Q: What does SevenNet-0+D3(BJ) (machine-learned potential) give for Nb3VO10 (space group P1)?
A: The enthalpy of mixing ΔH_mix from the C2/c end members Nb2O5 and V2O5 is 10.77 meV per atom.